DFT results

Q: What does LAK with a full core hole on r2SCAN geometries give for an O atom (neighbours Ga at 1.87 Å (which has 4 O), In at 2.07 Å (5 O), In at 2.24 Å (6 O); 1.81 Å from the defect) at an O vacancy (charge +2; the missing O was bonded to 2 In and 1 Ga; nearest metals Ga at 2.1 Å, In at 2.3 Å, In at 3.2 Å, In at 3.2 Å and Zn at 4.0 Å) in InGaZnO4 in a low-density amorphous state at 4.75 g/cm³ (broadening = 1 eV, energy calibrated to expt. ZnO peak) (remark: such values missed their lab check; a learned potential made the glass; includes a lasting rearrangement of the glass)?
A: The onset of the O K-edge absorption (where the cross-section reaches 0.25 Mb) is 531.37 eV, the centroid of the O K-edge absorption (over 528 to 548 eV) is 538.36 eV, the peak energy of the O K-edge absorption (1st of 4 peaks) is 532.9 eV, the peak energy of the O K-edge absorption (2nd of 4 peaks) is 535.2 eV, the peak energy of the O K-edge absorption (3rd of 4 peaks) is 537.9 eV and the peak energy of the O K-edge absorption (4th of 4 peaks) is 546.4 eV.

Q: What does r2SCAN with half a core hole give for an O atom (neighbours Zn at 1.98 Å (which has 4 O), Zn at 2.00 Å (4 O), Zn at 2.16 Å (4 O), In at 2.20 Å (5 O); 1.61 Å from the defect) at an O vacancy (charge +2; the missing O was bonded to 1 In and 3 Zn; nearest metals Zn at 1.8 Å, Zn at 2.0 Å, In at 2.7 Å, Zn at 2.7 Å and In at 3.3 Å) in amorphous In-Zn oxide (In:Zn = 2:1) (1 eV broadening, energy scale calibrated to ZnO's measured peak) (remark: such values missed their lab check; a learned potential made the glass)?
A: The onset of the O K-edge absorption (where the cross-section reaches 0.25 Mb) is 531.59 eV, the centroid of the O K-edge absorption (over 528 to 548 eV) is 538.22 eV, the peak energy of the O K-edge absorption (1st of 2 peaks) is 535.2 eV and the peak energy of the O K-edge absorption (2nd of 2 peaks) is 536.9 eV.